Calculated properties

[PBE0-D3(BJ)] gas-phase reaction RhCp(CO)(py) → RhCp(CO) + pyridine, py: pyridine: Rh-N distance to the leaving ligand in the reactant = 2.069 Å, total Wiberg-Mayer bond order to the leaving ligand = 0.42, relaxed force constant of the bond that breaks = 161 N/m, Bader charge on the leaving ligand in the reactant = 0.09 e, electronic dissociation energy to unrelaxed fragments = 161 kJ/mol